orthorhombic zinc metastannate in Pnma by B3LYP -> calculated bandgap 3.34 eV [experiment: ZnSnO3 (phase not stated): band gap 3.5 eV (1e+20 carriers per cm³)]
tetragonal TaLuMg$_2$O$_6$ in P4/mmm by r2SCAN -> volume 13.4 Å3/atom
hexagonal molybdenum phosphide in P6$_3$/mmc, uniaxial strain ∥ [1-100]: +3%, transverse dimensions constant by PBE -> E(ε) − E(0) 12.92 meV/atom, longitudinal stress in uniaxial tension (+) or compression (−) 9.233 GPa
orthorhombic Zr$_4$CN$_3$ in Cmmm, uniaxial strain ∥ [001]: +2%, transverse dimensions constant by SCAN -> DOS near E$_F$ (about ±0.2 eV) 0.283 states/eV per atom